Computed values

compound, space group, theory, remark, result
orthorhombic Ag2GeMnSe4, #31, r2SCAN+rVV10, without LO-TO splitting, ω_max(Γ) 279 1/cm
Ag2InGaTe2Se2, C2, r2SCAN+rVV10 and r2SCAN, -, strongest infrared line wavenumber 228 1/cm; highest infrared intensity among the vibrational modes 214 km/mol; total IR intensity 1134 km/mol; highest polar longitudinal optical phonon frequency 241 1/cm
tetragonal FeMg14O16Zn, #123, r2SCAN+U, -, Mg RMS displacement per axis at 0 K 0.047 angstrom; Zn RMS displacement per axis at 0 K 0.039 angstrom; Fe RMS displacement per axis at 0 K 0.039 angstrom; O RMS displacement per axis at 0 K 0.051 angstrom
orthorhombic N3WY, #26, r²SCAN, -, elastic modulus c44 74.1 GPa; elastic modulus c55 91.3 GPa; elastic modulus c66 108 GPa